DFT results

crystal & space group & case & method & remark & result \\
\hline
Li$_2$PtGa(110) surface & F$\bar{4}$3m, no. 216 & 6.3 Å thin film & GGA-PBE & - & E$_{vac}$ − E$_F$ 3.68 eV \\
Ag$_6$AsPO$_8$ & P23, no. 195 & - & TPSS & doubtful & DOS near E$_F$ (about ±0.4 eV) 0.066 states/eV per atom \\